MoO$_2$(CH$_3$)Cl(ads) → MoO$_2$Cl(ads) + CH$_3$(ads) on Mo(110) by rev-vdW-DF2 (remark: the barrier may be too low, as DFT didn't follow the whole path) → breaking Mo-C bond distance at the TS 2.99 Å, absolute value of the transition-state imaginary frequency, frozen slab 117 1/cm, total net Bader charge of the adsorbed species in the TS geometry -2.45 e, zero-point energy correction to the forward activation energy -0.06 eV